PET-OMat-S (machine-learned potential) predicts that Pb<sub>4</sub>Sn<sub>4</sub>S<sub>4</sub>Te<sub>3</sub>Se (Cm) (remark: doubtful: the cell and its end members may not have kept one structure) has a PbSnSSe–PbSnSTe mixing energy (R-3m endmembers as reference) of 1.740 meV/atom.